We ran rev-vdW-DF2 on the elementary step CCHCH2CCCHCHC* + * → CCH2CHC* + CCHCHC* on Ru(0001) (remark: close to its periodic image, so may depend on the cell's size) and found that its carbon–carbon distance in the transition structure (bond being broken) is 1.90 Å, its rigid-slab imaginary frequency at the first-order saddle point, given as a positive number is 536 1/cm, its transition-state net Bader charge of the adsorbate is -1.66 e and its ZPVE correction to the forward barrier height is -0.09 eV.